Task: estimate the r2SCAN ΔSCF on r2SCAN+rVV10 geometries result for a surface Mg atom (bonded to 5 O, and to N of the adsorbate; 0.1 Å above the adsorbate-free surface's top heavy atom; one of 2 alike) beside intact adsorbed SiMe2(NMe2)2 on clean MgO(100) (0.71 nm⁻² coverage) (remark: its lab check passed, but had no case like this).
Answer: Mg 2p3/2 binding energy shift relative to the substrate peak 0.49 eV, Mg 2p3/2 XPS shift due to initial-state effects, measured from the substrate's own peak 0.37 eV and final-state contribution to the Mg 2p3/2 core-level shift relative to the substrate peak 0.12 eV

Task: estimate the HSE06 on r2SCAN geometries result for an O atom (bonded to 1 In and 2 Ga; 2.82 Å from the defect) at an O vacancy with one H 4.2 Å away (charge -1; as H on metal; the missing O was bonded to 2 In and 2 Ga; the metals nearest to the vacant site are In at 1.6 Å, Zn at 1.8 Å, Ga at 1.9 Å, Ga at 3.1 Å and Ga at 3.6 Å) in amorphous 2:3:1 indium-gallium-zinc oxide (remark: such values missed their lab check; a learned potential made the glass; it may ionize in a larger cell; metals trap two of the electrons, and in HSE06 such forms are almost never as stable as charge +1).
Answer: ¹⁷O NMR quadrupolar coupling parameter C_Q 5.15 MHz

Q: What does r2SCAN molecular dynamics give for a primary knock-on silicon atom in Si3N4 (β-Si3N4 structure, PKA coordinated by 4 N, 182-atom supercell, 0 K, recoil away from a bonded neighbor ~3° off that bond axis, 68° from the direction to a bonded atom, 87° from the c axis, impact parameter 1.4 Å with the N atom 4.8 Å ahead)?
A: The max. PKA displacement (E_PKA = 18.8 eV) is 2.87 Å and the max. PKA displacement (E_PKA = 22.6 eV) is 3.55 Å.

Task: estimate the r2SCAN + one-dimensional multiphonon theory with HSE06 coupling result for Os_Zn in ZnO (total spin moment of 1 μB in the +3 charge state and 0 μB in the +2 charge state) (remark: the carrier changes its orbital on the way; other routes probably dominate; the repulsion is overstated; such values missed their lab check badly, and real capture can be far faster).
Answer: direct multiphonon hole capture cross-section at room temperature, charge state +2 1.6e-23 cm²

Task: estimate the r2SCAN meta-GGA result for a Si dangling bond (backed by three N) with added F near the interface of Si3N4 on the polar faces of Al0.25Ga0.75N (5.1 Å into the amorphous Si3N4 from interface 2, the N face, (000-1), of Al0.25Ga0.75N against Si3N4) (remark: one site in one model; the site was built around H, so may be tight; a lower structure may be missing; not checked against measurements).
Answer: passivation energy referenced to molecular F2 (negative = exothermic, EF at mid-gap of Al0.25Ga0.75N) -5.83 eV and passivation reaction energy (negative if exothermic) from HF, releasing 1/2 H2, Fermi level at mid-gap of Al0.25Ga0.75N -3.02 eV

Task: estimate the r2SCAN on r2SCAN+rVV10 geometries result for a C atom (bonded to 3 H and C) of intact adsorbed BuNH2 on adsorbate-free W(110) (0.88 nm⁻² coverage) (remark: the hole is probably overscreened in this small cell).
Answer: net Bader charge of the core-ionized carbon atom, core-hole charge included -1.12 e and extra electrons in the adsorbate's Bader volumes with the core hole relative to the ground state (overestimate of charge transfer) 0.32

Task: estimate the RPBE//r2SCAN+rVV10 result for the etch step (*O)3SiF + HCl(g) → (*O)2SiClF + *OH (HCl breaking the Si-O back bond) on a-SiO2 (4.1 F/nm²) (at the Si atom initially bonded to one F (1.56 Å) and three O (1.61, 1.62, 1.64 Å), 1.64 Å bond cleaved, 1.45 nm² surface cell) (remark: r2SCAN+rVV10 missed its lab check on barriers; one patch of a glass that a learned potential made; one site of one small amorphous model; the surface is metastable, as it has a lower form).
Answer: forward barrier from the adsorbed state 1.46 eV, transition-state energy minus the sum of the isolated reactant energies 1.55 eV, ΔE‡_rev 2.25 eV and effective activation energy Ea,eff (greatest rise from any state to any later state) 1.55 eV

Task: estimate the r2SCAN+rVV10 on rescaled rev-vdW-DF2 geometries result for Nb in place of one Co atom in the top plane of the Co/Si-terminated CoSi2(110) surface (remark: the same calculation in rev-vdW-DF2 missed its lab check on pure metals; reference state: metastable, as the impurity lies lower away from the site).
Answer: E_segr from a like site at 3.8 Å depth to this site (negative if exothermic) -1.42 eV

Q: What does TASK give for a Ga vacancy with 3 added H near the amorphous Al2O3/amorphous InGaZnO4 interface (2.2 Å from interface 1 on the amorphous InGaZnO4 side) (remark: one site in one model; one charge is only metastable; the glass itself may hold the carrier; includes a wider rearrangement of the stack; the same calculation in HSE06 missed its lab check)?
A: The thermodynamic transition level ε(+3/+2) relative to the valence band maximum of amorphous InGaZnO4 is -0.42 eV.

Q: What does r2SCAN with semicore states give for an O atom (bonded to 1 In, 1 Ga and 2 Zn at 1.97 to 2.22 Å) in amorphous In-Ga-Zn oxide (In:Ga:Zn = 1:2:1) (defect-free, quenched sample 8) (remark: such values missed their lab check; a learned potential made the glass)?
A: The ¹⁷O NMR quadrupolar coupling parameter C_Q is 2.45 MHz.

Task: estimate the r2SCAN meta-GGA result for a nearest-neighbor C_As–O_As pair in AlAs (charge 0, Cs symmetry, local vibrational mode: the 11th highest of 12 found about its light atoms, in a phonon gap) (remark: its lab check passed, but had no case like this; further local modes may be missing).
Answer: ω_harm 242 1/cm and ¹⁸O-labelled mode wavenumber in the harmonic approximation (label replacing the ¹⁶O of the defect) 241 1/cm

Q: What does PBEsol on HSE06 geometries give for vanadium (V, which isn't a vacancy) on La's site in hexagonal La2O3 [P-3m1] (charge +1, spin 1/2, about Cs symmetry, nucleus: La with 7 O at 2.37 to 2.72 Å, 3.97 Å from the atom with the most spin, mean of 2 alike) (remark: hardly checked against measurements for such a metal; the isotropic part lacks core polarization)?
A: The ¹³⁹La isotropic hyperfine coupling constant is -3.31 MHz and the anisotropic ¹³⁹La hyperfine coupling constant b (A∥ = a + 2b) is -0.30 MHz.

Task: estimate the DD-PBE0 on HSE06 geometries result for a nearest-neighbor Al_B–Be_B pair in hexagonal BN (at the measured lattice, charge +1, spin 1, about C1 symmetry, nucleus: B with 3 N at 1.42 to 1.44 Å, 1.42 Å from the atom with the most spin).
Answer: a_iso(¹¹B) -11.8 MHz, A_dip(¹¹B) (A∥ = A_iso + 2A_dip) 1.97 MHz, CQ(¹¹B) 3.86 MHz and Voronoi spin population of the atom 0.000 electrons

Q: What does rev-vdW-DF2 give for Ta(N(CH3)2)2 adsorbed on Al-terminated Al3Ta(110) precovered with 17.2 Al per nm² (simulation cell of 1.4 nm² in the surface plane)?
A: The net atoms-in-molecules (AIM) charge of the adsorbate is -0.62 e, the work function change upon adsorption, ΔΦ is -0.79 eV and the top harmonic vibrational frequency of the adsorbed species is 3009 1/cm.

Q: What does transition-state theory with Eckart tunneling on PBE0-D3(BJ)//ωB97X-D3(BJ) give for the gas-phase reaction Ru(C2H5)Cp(CO)2 + Si(NH2)4 → Ru(C2H5)(NH2)(CO)2 + Si(NH2)3(cyclo[CHCHCHCHCH]) (second reactant: a molecular model of an amino group; surface modeled: silicon nitride) (remark: not checked against measurements; in ωB97M-V at 300 °C it's limited by the products' separation, so only an upper bound; another of the model's groups binds in the highest saddle, which may lie too low)?
A: The decadic logarithm of the reaction rate constant in cm³ per molecule per second at 100 °C in the high-pressure limit is -41.1, the decadic logarithm of the reaction rate constant in cm³ per molecule per second at 200 °C in the high-pressure limit is -33.9, the decadic logarithm of the reaction rate constant in cm³ per molecule per second at 300 °C in the high-pressure limit is -30.0 and the decadic logarithm of the reaction rate constant in cm³ per molecule per second at 400 °C in the high-pressure limit is -27.9.

Q: What does HSE06 hybrid DFT give for a nearest-neighbor N_O–P_Si pair in zircon-type ZrSiO4 (charge -1, spin 1/2, about C1 symmetry, nucleus: O with 1 Si at 1.61 Å and 2 Zr at 2.19 to 2.21 Å, 2.21 Å from the atom with the most spin) (remark: this charge is never the stable one; the sign means little, as η is near 1)?
A: The ¹⁷O quadrupole coupling constant is -2.71 MHz and the η_EFG is 0.93.